Calculated properties

According to vdW-DF2, Re2S3Se (Pm) has a density of electronic states g(E) within roughly 0.2 eV on either side of the Fermi level of 0.285 states/eV per atom.
At the LDA level, SbFeO3 (R3m) (under uniaxial strain of +3% in the [1-100] direction) shows a density of electronic states g(E) within roughly 0.2 eV on either side of the Fermi level of 0.679 states/eV per atom, a spin polarization near EF of -69.37 %, a maximum local spin moment of 2.168 Bohr magnetons, a ΔE vs. the undeformed cell of 4.701 meV/atom and a uniaxial stress (tension positive) of 4.572 GPa.